t-zirconium dioxide, magnesium at the zirconium position; HSE06; distance from the Mg atom to its nearest neighbour, O (charge +2) 2.02 Å; displacement of the Mg atom from the lattice site (charge +2) 0.30 Å; distance from the Mg atom to its nearest neighbour, O (charge 0) 1.99 Å; displacement of the Mg atom from the lattice site (charge 0) 0.31 Å; distance from the Mg atom to its nearest neighbour, O (charge -2) 2.06 Å; displacement of the Mg atom from the lattice site (charge -2) 0.00 Å
α-beryllium oxide, interstitial magnesium; DD-RSH-CAM (remark: the guest may have taken a host atom's site); distance from the Mg atom to its nearest neighbour, O (charge 0) 1.88 Å